Task: estimate the PBE result for ordered Sn0.5Ge0.5Pb6 in R3m.
Answer: calculated E_gap 0.00 eV

Q: What does HSE06@PBE give for Mg2TlAlI8 in Cmmm?
A: The calculated E_gap is 0.99 eV.

Q: What does HSEsol give for Cd2BiBr in P-6m2?
A: The calculated E_gap is 0.00 eV.

Task: estimate the PBEsol result for CuZn in R-3m (ε_biax = +2.25% in the (0001) plane, all other strains zero).
Answer: calculated E_gap 0.00 eV
As measured, unstrained CuZn (Pm-3m) has a band gap of 0 eV (metallic, no gap).

Task: estimate the r2SCAN result for TaWC2 in P3m1 (uniaxial ε_[1-100] = -3.6%, ε⊥ = 0).
Answer: calculated E_gap 0.00 eV

Task: estimate the HSE06 result for antifluorite dipotassium telluride (pressure: 2 GPa).
Answer: calculated E_gap 3.10 eV

Q: What does PBEsol give for zinc gallium sulfide in Aem2?
A: The calculated E_gap is 1.91 eV.

Q: What does HSE06 give for perovskite-type RbNbO3 in Amm2 (-3% biaxial strain in the (001) plane)?
A: The calculated E_gap is 3.57 eV.

Q: What does r2SCAN give for 4H-germanium carbide in P6_3mc (under biaxial strain of -2% in the (0001) plane)?
A: The calculated E_gap is 2.31 eV.

Q: What does HSE06@PBE give for antifluorite K2PtCl6 in Fm-3m?
A: The calculated E_gap is 3.14 eV.

Q: What does PBEsol give for a 2D slab of IrRuCl6?
A: The calculated E_gap is 0.00 eV.

Q: What does PBE give for tin(IV) oxide in P3_221?
A: The calculated E_gap is 1.84 eV.
Experimentally, SnO2 (phase not stated) has a band gap of 3.5 eV (approximate value, undoped n-type).